{"formula": "α-cristobalite SiO2(101) surface with a single-silanol density of 4.9 nm⁻²", "case": "reaction O-SiH2I* + H2O → O-SiH2(OH)* + HI (co-reactant's ligand exchange; following O-H* + SiH2I2 → O-SiH2I* + HI; the grafted Si is bonded to one O of the surface), surface cell area 1.63 nm²", "xc": "transition-state theory on ωB97M-V//r2SCAN+rVV10", "remark": "r2SCAN+rVV10 missed its lab check on barriers", "common logarithm of the barrier-crossing frequency per free site, in s⁻¹, from the gas at 1 Torr and 100 °C": 0.8, "common logarithm of the barrier-crossing frequency per free site, in s⁻¹, from the gas at 1 Torr and 200 °C": 0.8, "common logarithm of the barrier-crossing frequency per free site, in s⁻¹, from the gas at 1 Torr and 300 °C": 0.8, "common logarithm of the barrier-crossing frequency per free site, in s⁻¹, from the gas at 1 Torr and 400 °C": 0.8, "log10 of the rate coefficient in s⁻¹ for crossing the barrier out of the adsorbed state at 100 °C": 3.7, "log10 of the rate coefficient in s⁻¹ for crossing the barrier out of the adsorbed state at 200 °C": 5.4}